First-principles data

Calculations on an O monovacancy near the interface of Al2O3-capped, In-terminated InAs(001) (3.2 Å into the amorphous Al2O3 from interface 2, the lower cation-terminated (001) face of InAs against Al2O3, at a site bonded to 3 Al) with TASK (remark: one site in one model; one charge is only metastable; includes a wider rearrangement of the stack; a nearby site is lower; a lower state of another sort isn't counted; a lower structure may be missing; the same calculation in HSE06 missed its lab check) yield an ε(+2/+1) − E_VBM, InAs of 3.50 eV and an ε(+2/0) − E_VBM, InAs of 2.00 eV.